First-principles data

r2SCAN meta-GGA run on CrIrRh2 (P4/mmm) finished: mean Bader charge on chromium atoms = 1.08 e, mean Bader charge on rhodium atoms = -0.25 e, mean Bader charge on iridium atoms = -0.58 e